r2SCAN+rVV10 run on OH-terminated α-cristobalite SiO2(101) with 4.9 single Si-OH groups per nm², band of the Hf-O stretch of OH bonded to Hf (mixed with the bend of OH bonded to Hf; the 2nd highest in wavenumber of 3 such; one mode per cell) at the reacting site before the step Hf-O-H* + TiCl4 → Hf-O-TiCl3* + HCl (earlier: HfCl4 binds at O-H and loses Cl as HCl, then H2O replaces the grafted group's Cl with OH, releasing HCl (three times)), supercell cross-section 1.6 nm² finished: mean bond distance of the stretching bonds = 1.987 angstrom, bond-projected interatomic force constant in Cartesian coordinates = 17.2 eV/Å²